Relaxed structures from a DFT study of these cases:
- solid Pr(C13H23)3 (C13H23 has SMILES C=C(C=C([CH2-])C(C)(C)C)C(C)(C)C); molecular crystal
- gaseous Pr(C13H23)3 (C13H23 has SMILES C=C(C=C([CH2-])C(C)(C)C)C(C)(C)C)

They can include metastable forms, forms that only their symmetry keeps from distorting, and reference structures, such as a clean host or a free molecule. Many lattices were held, and may come from another functional.

The crystal (Pr(C13H23)3), relaxed in rev-vdW-DF2 with the lattice free:
{"group": "P-1", "cell": {"a": 10.329, "b": 10.47, "c": 19.925, "alpha": 78.1, "beta": 87.25, "gamma": 61.32}, "sites": [["C", "2i", 0.0099, 0.3325, 0.2132], ["C", "2i", 0.017, 0.6272, 0.721], ["C", "2i", 0.0208, 0.6598, 0.591], ["C", "2i", 0.0295, 0.6695, 0.1728], ["C", "2i", 0.0646, 0.2977, 0.344], ["C", "2i", 0.0706, 0.5535, 0.9146], ["C", "2i", 0.0805, 0.3194, 0.4691], ["C", "2i", 0.0836, 0.7691, 0.57], ["C", "2i", 0.096, 0.9328, 0.0955], ["C", "2i", 0.1112, 0.608, 0.3323], ["C", "2i", 0.1208, 0.5873, 0.842], ["C", "2i", 0.1412, 0.7202, 0.0409], ["C", "2i", 0.1418, 0.2246, 0.195], ["C", "2i", 0.1499, 0.6941, 0.172], ["C", "2i", 0.1526, 0.5009, 0.6024], ["C", "2i", 0.1823, 0.6963, 0.841], ["C", "2i", 0.1868, 0.7624, 0.1018], ["C", "2i", 0.201, 0.8349, 0.3647], ["C", "2i", 0.2086, 0.0151, 0.6472], ["C", "2i", 0.2114, 0.1883, 0.3539], ["C", "2i", 0.2137, 0.6479, 0.3026], ["C", "2i", 0.2401, 0.668, 0.2309], ["C", "2i", 0.2489, 0.4412, 0.8279], ["C", "2i", 0.3048, 0.678, 0.3511], ["C", "2i", 0.3373, 0.9484, 0.9021], ["C", "2i", 0.3501, 0.724, 0.0955], ["C", "2i", 0.3531, 0.5661, 0.4205], ["C", "2i", 0.3762, 0.9521, 0.6378], ["C", "2i", 0.3981, 0.1935, 0.051], ["C", "2i", 0.4095, 0.0828, 0.63], ["C", "2i", 0.4141, 0.8933, 0.5706], ["C", "2i", 0.4333, 0.3546, 0.143], ["C", "2i", 0.4436, 0.6795, 0.3203], ["C", "2i", 0.4526, 0.8264, 0.7023], ["C", "2i", 0.4704, 0.6875, 0.7005], ["C", "2i", 0.4767, 0.2061, 0.1692], ["C", "2i", 0.4829, 0.9678, 0.145], ["C", "2i", 0.4919, 0.8661, 0.7597], ["C", "2i", 0.4999, 0.8932, 0.8832], ["H", "2i", 0.0032, 0.3447, 0.0668], ["H", "2i", 0.0056, 0.1144, 0.4404], ["H", "2i", 0.0126, 0.488, 0.9162], ["H", "2i", 0.0136, 0.3605, 0.5123], ["H", "2i", 0.0193, 0.6166, 0.3036], ["H", "2i", 0.0206, 0.7676, 0.0341], ["H", "2i", 0.0233, 0.0309, 0.9039], ["H", "2i", 0.0278, 0.3422, 0.7809], ["H", "2i", 0.0337, 0.3057, 0.8747], ["H", "2i", 0.0978, 0.8006, 0.8546], ["H", "2i", 0.0994, 0.5953, 0.3875], ["H", "2i", 0.1038, 0.8384, 0.3913], ["H", "2i", 0.1169, 0.9911, 0.0469], ["H", "2i", 0.1202, 0.4146, 0.6211], ["H", "2i", 0.1262, 0.5351, 0.718], ["H", "2i", 0.1266, 0.9666, 0.1384], ["H", "2i", 0.1431, 0.3804, 0.4542], ["H", "2i", 0.1449, 0.1052, 0.603], ["H", "2i", 0.1459, 0.748, 0.5233], ["H", "2i", 0.1512, 0.2013, 0.1437], ["H", "2i", 0.1592, 0.7549, 0.6115], ["H", "2i", 0.16, 0.2014, 0.4885], ["H", "2i", 0.1613, 0.9194, 0.3164], ["H", "2i", 0.1678, 0.4893, 0.9513], ["H", "2i", 0.1757, 0.9283, 0.6516], ["H", "2i", 0.1774, 0.7639, 0.9928], ["H", "2i", 0.1776, 0.0616, 0.694], ["H", "2i", 0.1917, 0.5986, 0.0472], ["H", "2i", 0.2042, 0.4811, 0.5532], ["H", "2i", 0.2135, 0.3597, 0.8228], ["H", "2i", 0.2189, 0.7242, 0.7898], ["H", "2i", 0.2295, 0.1388, 0.2323], ["H", "2i", 0.2392, 0.4848, 0.6384], ["H", "2i", 0.2582, 0.5698, 0.4493], ["H", "2i", 0.2601, 0.8665, 0.3972], ["H", "2i", 0.261, 0.0148, 0.8564], ["H", "2i", 0.2644, 0.1389, 0.4054], ["H", "2i", 0.2707, 0.1235, 0.3156], ["H", "2i", 0.2786, 0.6455, 0.8781], ["H", "2i", 0.2809, 0.2491, 0.0629], ["H", "2i", 0.305, 0.4599, 0.7815], ["H", "2i", 0.3101, 0.0192, 0.9404], ["H", "2i", 0.3179, 0.8538, 0.9238], ["H", "2i", 0.3322, 0.3902, 0.8714], ["H", "2i", 0.3342, 0.6864, 0.2189], ["H", "2i", 0.3533, 0.1632, 0.5819], ["H", "2i", 0.3607, 0.7854, 0.0455], ["H", "2i", 0.3666, 0.144, 0.6718], ["H", "2i", 0.3672, 0.9874, 0.5261], ["H", "2i", 0.3676, 0.8199, 0.5662], ["H", "2i", 0.3719, 0.9952, 0.1629], ["H", "2i", 0.3901, 0.7584, 0.1349], ["H", "2i", 0.4102, 0.4005, 0.0881], ["H", "2i", 0.413, 0.1161, 0.0177], ["H", "2i", 0.4159, 0.5939, 0.4528], ["H", "2i", 0.4163, 0.7721, 0.2757], ["H", "2i", 0.4233, 0.2787, 0.0208], ["H", "2i", 0.4234, 0.4511, 0.414], ["H", "2i", 0.4242, 0.6049, 0.0978], ["H", "2i", 0.4341, 0.6688, 0.6548], ["H", "2i", 0.4348, 0.1099, 0.8128], ["H", "2i", 0.4489, 0.4249, 0.1717], ["H", "2i", 0.4654, 0.1686, 0.4337], ["H", "2i", 0.4719, 0.9523, 0.3724], ["H", "2i", 0.4752, 0.9792, 0.7493], ["H", "2i", 0.4802, 0.4254, 0.6954], ["H", "2i", 0.488, 0.6027, 0.7465], ["H", "2i", 0.4967, 0.3048, 0.6405], ["H", "2i", 0.4984, 0.0932, 0.8965], ["Pr", "2i", 0.2426, 0.3928, 0.2501]]}

A free molecule (39 C, 69 H and 1 Pr atoms), relaxed in rev-vdW-DF2:
109
pbc="F F F"
H 4.361 3.496 -0.406
H 4.163 2.079 -1.444
H 3.519 2.048 0.214
H 1.659 4.433 -2.909
H 2.968 3.278 -3.269
H 3.331 4.796 -2.395
H 1.612 3.948 0.815
H 1.056 4.968 -0.54
H 2.735 5.059 0.004
H -1.767 4.722 -0.815
H -2.389 3.6 0.425
H -3.509 4.516 -0.604
H -4.735 2.704 -1.292
H -3.792 1.412 -0.499
H -4.102 1.36 -2.25
H -1.804 4.132 -3.246
H -3.58 4.195 -3.068
H -2.802 2.776 -3.831
H 3.836 1.089 2.8
H 3.568 -0.436 1.923
H 4.319 -0.441 3.544
H 2.938 0.388 5.572
H 1.179 0.646 5.391
H 2.325 1.793 4.65
H 2.893 -1.897 4.594
H 1.925 -2.278 3.155
H 1.133 -1.748 4.663
H -3.445 1.291 4.087
H -2.283 0.345 5.053
H -3.973 -0.213 4.899
H -3.742 -1.072 1.211
H -4.43 0.37 1.995
H -4.777 -1.232 2.657
H -3.352 -2.44 3.986
H -1.69 -1.993 4.388
H -2.076 -2.626 2.765
H 3.739 -2.347 -3.685
H 2.464 -1.148 -3.385
H 2.045 -2.851 -3.711
H 2.356 -4.628 -1.976
H 3.362 -4.318 -0.537
H 4.098 -4.282 -2.167
H 4.964 -1.868 -1.808
H 4.399 -2.089 -0.148
H 3.879 -0.658 -1.068
H -2.813 -4.884 -2.841
H -2.408 -4.82 -1.099
H -1.107 -4.929 -2.313
H -2.506 -2.89 -4.294
H -0.778 -3.097 -3.986
H -1.536 -1.496 -3.775
H -3.431 -1.294 -1.781
H -3.866 -2.808 -0.953
H -4.132 -2.659 -2.695
H 1.069 0.311 -2.533
H 2.775 0.846 -2.169
H -0.601 0.165 -2.696
H -2.41 0.395 -2.674
H 2.269 2.01 1.983
H 0.502 2.218 1.575
H -1.167 2.073 1.413
H -2.916 1.559 1.477
H 2.734 -2.18 0.944
H 0.933 -2.311 1.202
H -2.451 -2.631 0.439
H -0.736 -2.456 1.039
H -0.237 3.475 -0.673
H -0.223 -1.179 3.338
H 0.459 -2.295 -2.665
C 3.666 2.683 -0.672
C 2.589 3.99 -2.52
C 1.896 4.365 -0.161
C -2.548 3.979 -0.594
C -3.874 2.028 -1.407
C -2.702 3.529 -3.036
C 3.547 0.034 2.918
C 2.151 0.731 4.879
C 2.007 -1.596 4.012
C -3.139 0.271 4.364
C -3.993 -0.622 2.183
C -2.436 -1.982 3.579
C 2.762 -2.19 -3.202
C 3.196 -4.03 -1.586
C 4.097 -1.734 -1.143
C -2.095 -4.491 -2.102
C -1.681 -2.576 -3.635
C -3.444 -2.39 -1.878
C 2.336 3.285 -1.166
C -2.596 2.856 -1.647
C 2.169 -0.124 3.59
C -2.763 -0.553 3.109
C 2.893 -2.518 -1.703
C -2.039 -2.947 -2.183
C 1.713 1.007 -1.999
C -1.445 0.732 -2.306
C 1.278 1.562 1.967
C -1.879 1.288 1.659
C 1.745 -2.157 0.494
C -1.412 -2.432 0.186
C -0.104 2.534 -1.197
C -0.25 -0.247 2.782
C 0.353 -2.287 -1.585
C 1.264 2.199 -1.46
C -1.318 1.974 -1.712
C 1.012 0.429 2.713
C -1.571 0.204 2.461
C 1.598 -2.291 -0.875
C -0.985 -2.516 -1.127
Pr 0 0 0
